Calculated properties

zinc-blende SiC, C(Si)-C(Si), 3C polytype, charge +1, spin 1/2, about Cs symmetry, nucleus: C with 4 Si at 1.88 to 1.89 Å, 2.93 Å from the atom with the most spin, mean of 2 alike by PBEsol on HSE06 geometries → isotropic ¹³C hyperfine coupling a 11.2 MHz, axial ¹³C hyperfine coupling b (A∥ = a + 2b) 4.39 MHz, net spin on the atom (in its Voronoi cell) 0.041 electrons
cubic diamond (C), Pt(C) center, charge -1, spin 3/2, about Td symmetry, nucleus: C with 4 C at 1.54 Å, 4.62 Å from the atom with the most spin, mean of 4 alike by HSE06 → isotropic ¹³C hyperfine coupling a 2.25 MHz, axial ¹³C hyperfine coupling b (A∥ = a + 2b) 0.13 MHz, net spin on the atom (in its Voronoi cell) 0.002 electrons, net s spin on the atom (in its PAW sphere) 0.001 electrons, net p spin on the atom (in its PAW sphere) 0.001 electrons